Simulation summary

Formula; Space group; Functional; Calculated band gap [eV]
Cu3 Y2 Zn14; R-3m, #166; r2SCAN; 0.00
Ag3 Ba6 Te14 Tl1; P6₃/mcm, #193; HSE06; 1.32
Be1 Ge3 O7; Cmcm, #63; DD-r²SCANH with spin-orbit coupling; 6.18
K4AuI3; Cmmm; HSE06; 3.69
Hg3 Mo2 Se12 W4; C2/m, #12; r²SCAN+rVV10; 0.76
BaCaYInTe4; P2/m; r2SCAN; 1.03
BaB2C8; Cc; HSE06; 0.66
Ag2 As4 Hg1 Se12 Tl2 Zn3; C2, #5; r²SCANh; 1.84
Ge1 Li2 Se3; Amm2, #38; HSE06; 1.46
Bi2 Ge2 O7; Fd-3m, #227; HSE06; 3.82
NaNbO2; P63/mmc; HSE06; 2.30
SrLaRhTiO6; P21; revTPSS; 1.37
Mg3BiSb5; I212121; r²SCAN+rVV10; 1.01
Br1 Cl3 Cu1 Pd1; Pbam, #55; HSE06; 2.44
Cs1 Sb1 Te4; P2₁/c, #14; HSE06; 1.35
Al1 B4 Cr4 Si1; P2/m, #10; r2SCAN; 0.00